O$_{2}$ on O-terminated TiN(111), with 1 ML O in the next-layer N sites and 1/3 of the O atoms capped by H, coverage 1.08 per nm², intact / vdW-DF2 (remark: an idealized termination; at best metastable, as a reacted form is lower in r2SCAN+rVV10; a bond of the surface opens) / shortest bond length between an O atom of the adsorbate and an Ti atom of the surface 1.85 angstrom